Simulation summary

When a c-HfO₂ (111) slab in vacuum (Fm-3m, 5 cation layers) (at +1.5% biaxial strain, bare, held to its symmetry) is calculated with r2SCAN+rVV10 (remark: not checked against measurements; keeps its phase only while its symmetry is held), the surface stress along the cell's 7.23 Å edge (positive if tensile) is 6.03 N/m, the surface stress perpendicular to the cell's 7.23 Å edge (positive if tensile) is 6.02 N/m and the magnitude of the shear surface stress along the cell's 7.23 Å edge is 0.01 N/m.